Crystal, Case, Method, Remark, (0/-) level's depth below the conduction band minimum [eV], (+/-) level relative to the valence band maximum [eV], (0/-) level relative to the valence band maximum [eV]
amorphous InGaZnO4 with one O atom replaced by N, "where the host O atom was bonded to Zn at 2.16 Å and to In at 2.06, 2.21 and 2.24 Å", HSE06 (relaxed in HSE06), "a learned potential made the glass; not checked against measurements, and a related check on crystals missed; one site in one model; includes a lasting rearrangement of the glass", 1.11, 1.27, 1.52